First-principles data

## α-cristobalite SiO2(101) with 4.9 F per nm², etch step (*O)2SiF2 + HF(g) + NH3(g) → (*O)SiF3 + *OH + NH3(g) (HF breaking the Si-O back bond, with NH3 as the proton's relay; once the site has reacted with 1 HF), 1.63 nm² cell
r2SCAN+rVV10 results
remark: not checked against measurements
ΔE_ads of the co-adsorbed reactant pair (negative if favorable): -1.10 eV
relative energy of the separated products (separated reactants = 0): -0.40 eV
ΔEr for the most favorable site identified (isolated reactants → isolated products): -0.52 eV
reaction energy ΔEr (free reactants to adsorbed products, desorption excluded): -1.30 eV
desorption energy of the gas-phase product: 0.90 eV

## HCOO adsorbed on Ir(211) precovered with 1.6 (Cp) per nm², 1.82 nm² cell
r2SCAN+rVV10//rev-vdW-DF2 results
remark: the same calculation in rev-vdW-DF2 missed its lab check on clean surfaces
E_f [H2O(g)/CH4(g)/H2(g) reference]: 0.48 eV